First-principles data

rev-vdW-DF2 predicts that the band of the symmetric Ga-N stretch of NH bonded to three Ga (7 modes per cell) on GaN(10-10), with one OH on each top Ga and one H on each top N (1.0 nm² cell) has a bond length averaged over the stretching bonds of 1.950 Å.